Calculated properties

Task: estimate the r²SCAN+rVV10 result for the etch step (*CH2)SiF(CH3)2 + HF(g) + NH3(g) → *CH3 + NH3(g) + SiF2(CH3)2(g) (HF breaking the last Si-C back bond, with NH3 as the proton's relay) on α-cristobalite SiO2(101) with 4.9 single silanols per nm² (1.63 nm² cell).
Answer: ZPE correction to Ea (adsorbed state → TS) -0.02 eV, change in zero-point energy from the separated reactants to the transition state 0.18 eV and ΔE_ZPE (separated reactants → separated products) 0.07 eV

Task: estimate the r²SCAN+rVV10 result for the etch step H2O2(g) → H2O (near the surface, with no covalent bond to it) + O (on the site's neighbour Si and a further Si), with the surface's Si-Si parted (the first reaction of H2O2 near the Si-Si back bond of (*Si)2(*SiH)SiH; biaxially strained by +2%) on silicon (100) surface in the 2×1 reconstruction with one hydrogen atom at each end of every dimer (1.23 nm² surface cell).
Answer: ZPE correction to Ea (adsorbed state → TS) -0.05 eV, change in zero-point energy from the separated reactants to the transition state -0.03 eV, ΔZPE_ads (before reaction) 0.03 eV and ΔZPE of reaction, from isolated reactants to product 0.05 eV